[r2SCAN + Kubo-Greenwood on PBEsol geometries] RhSi [P2_13, no. 198], atomic site-swapping disorder, long-range order parameter S = 0.75, with 1 fully ordered and 0 fully disordered, static lattice, directionally averaged (remark: not checked against measurements; the true value may be far higher, owing to localization; may be somewhat high, as the method gives the perfect crystal a resistivity too; the host has few or slow carriers, so it may be off severalfold; the lattice partly rebuilt itself on relaxing; not fully relaxed): ρ_res = 323 μΩ-cm
[PBEsol + Kubo-Greenwood] W2N [I41/amd], randomly placed O atoms on N sites, 6.2 per 100 lattice sites, or 19% of the N sites, atoms at rest, averaged over directions (remark: not checked against measurements): ρ_res = 34.9 μΩ-cm, ratio of residual resistivity ρ0 to defect content = 5.6 μΩ cm per % of sites
[r2SCAN + Kubo-Greenwood on PBEsol geometries] RuAl [Pm-3m, no. 221], O atoms randomly occupying interstitial sites, defect-to-lattice-site ratio 2.8:100, frozen ions, orientationally averaged (remark: not checked against measurements): ρ_res = 13.7 μΩ-cm, ratio of residual resistivity ρ0 to defect content = 4.8 μΩ cm per % of sites
[LDA + Kubo-Greenwood on PBEsol geometries] VSi2 [P6_222, no. 180], random distribution of vanadium vacancies, 37% of V sites, equivalent to 12.2 per 100 total lattice sites, no thermal vibrations, isotropic average (remark: not checked against measurements; the host has few or slow carriers, so it may be off severalfold): ρ_res = 203 μΩ-cm, ratio of residual resistivity ρ0 to defect content = 17 μΩ cm per % of sites
[PBEsol + Kubo-Greenwood] CoSi2 [Fm-3m, no. 225], O atoms randomly occupying interstitial sites, defect-to-lattice-site ratio 2.9:100, frozen ions, orientationally averaged (remark: not checked against measurements): ρ_res = 28.2 μΩ-cm, ratio of residual resistivity ρ0 to defect content = 9.7 μΩ cm per % of sites
[PBEsol + Kubo-Greenwood] IrAl [Pm-3m, no. 221], random distribution of Al on the Ir sublattice, 24% of Ir sites, equivalent to 11.8 per 100 total lattice sites, no thermal vibrations, isotropic average (remark: not checked against measurements; spin-orbit coupling, which is left out, would probably raise it; a cell changed shape, which a film might not allow): ρ_res = 91.3 μΩ-cm, ratio of residual resistivity ρ0 to defect content = 7.7 μΩ cm per % of sites
[r2SCAN + Kubo-Greenwood on PBEsol geometries] HfN [Fm-3m, no. 225], random distribution of Al on the Hf sublattice, 24% of Hf sites, equivalent to 12.0 per 100 total lattice sites, no thermal vibrations, isotropic average (remark: not checked against measurements): ρ_res = 76.2 μΩ-cm, ratio of residual resistivity ρ0 to defect content = 6.3 μΩ cm per % of sites
[r2SCAN + Kubo-Greenwood on PBEsol geometries] TaC [Fm-3m, no. 225], random distribution of H on the C sublattice, 24% of C sites, equivalent to 12.0 per 100 total lattice sites, no thermal vibrations, isotropic average (remark: not checked against measurements): ρ_res = 135 μΩ-cm, ratio of residual resistivity ρ0 to defect content = 11 μΩ cm per % of sites
[PBEsol + Kubo-Greenwood] NiSi [Pnma, no. 62], random distribution of silicon vacancies, 12% of Si sites, equivalent to 6.2 per 100 total lattice sites, no thermal vibrations, isotropic average (remark: not checked against measurements; many defects may have changed form on relaxing; a cell changed shape, which a film might not allow): ρ_res = 87.0 μΩ-cm, ratio of residual resistivity ρ0 to defect content = 14 μΩ cm per % of sites
[PBEsol + Kubo-Greenwood] TiC [Fm-3m, no. 225], random distribution of Si on the Ti sublattice, 12% of Ti sites, equivalent to 5.8 per 100 total lattice sites, no thermal vibrations, isotropic average (remark: not checked against measurements; the extrapolation to zero broadening is over 20% unsure; may be somewhat high, as the method gives the perfect crystal a resistivity too; functionals differ widely on it): ρ_res = 32.0 μΩ-cm, ratio of residual resistivity ρ0 to defect content = 5.5 μΩ cm per % of sites
[LDA + Kubo-Greenwood on PBEsol geometries] TiAl [P4/mmm, no. 123], random distribution of aluminum vacancies, 6% of Al sites, equivalent to 2.9 per 100 total lattice sites, no thermal vibrations, isotropic average (remark: not checked against measurements; the extrapolation to zero broadening is over 20% unsure): ρ_res = 24.0 μΩ-cm, ratio of residual resistivity ρ0 to defect content = 8.2 μΩ cm per % of sites
[PBEsol + Kubo-Greenwood] WSi2 [I4/mmm], randomly placed interstitial H atoms, 5.8 per 100 lattice sites, atoms at rest, averaged over directions (remark: not checked against measurements; the extrapolation to zero broadening is over 20% unsure; the host has few or slow carriers, so it may be off severalfold; functionals differ widely on it): ρ_res = 10.7 μΩ-cm, ratio of residual resistivity ρ0 to defect content = 1.8 μΩ cm per % of sites
[LDA + Kubo-Greenwood on PBEsol geometries] RhAl [Pm-3m], randomly placed interstitial N atoms, 11.8 per 100 lattice sites, atoms at rest, averaged over directions (remark: not checked against measurements; a cell changed shape, which a film might not allow; not fully relaxed): ρ_res = 195 μΩ-cm, ratio of residual resistivity ρ0 to defect content = 17 μΩ cm per % of sites
[LDA + Kubo-Greenwood on PBEsol geometries] Co [P63/mmc], randomly placed interstitial N atoms, 3.1 per 100 lattice sites, begun with parallel moments, atoms at rest, averaged over directions, two spin channels in parallel (remark: not checked against measurements; spin mixing could raise it): ρ_res = 22.8 μΩ-cm, ratio of residual resistivity ρ0 to defect content = 7.3 μΩ cm per % of sites
[LDA + Kubo-Greenwood on PBEsol geometries] NbSi2 [P6_222, no. 180], atomic site-swapping disorder, long-range order parameter S = 0.50, with 1 fully ordered and 0 fully disordered, static lattice, directionally averaged (remark: not checked against measurements; the lattice partly rebuilt itself on relaxing; not fully relaxed): ρ_res = 198 μΩ-cm
[r2SCAN + Kubo-Greenwood on PBEsol geometries] Ru [P63/mmc], randomly placed interstitial H atoms, 6.2 per 100 lattice sites, atoms at rest, averaged over directions (remark: not checked against measurements): ρ_res = 1.9 μΩ-cm, ratio of residual resistivity ρ0 to defect content = 0.30 μΩ cm per % of sites
[LDA + Kubo-Greenwood on PBEsol geometries] TiSi2 [Fddd], randomly placed Ti atoms on Si sites, 6.2 per 100 lattice sites, or 9% of the Si sites, atoms at rest, averaged over directions (remark: not checked against measurements): ρ_res = 130 μΩ-cm, ratio of residual resistivity ρ0 to defect content = 21 μΩ cm per % of sites